DFT results

When strontium hexahydroxozincate (P2₁/c) is calculated with r²SCAN, the size of the Zn NMR quadrupolar coupling C_Q is 24.3 MHz and the highest Zn NQR frequency is 7.13 MHz.

When MgSb₂Se₄ (C2/m) is calculated with r²SCAN+rVV10, the size of the Sb NMR quadrupolar coupling C_Q is 199 MHz and the highest Sb NQR frequency is 59.8 MHz.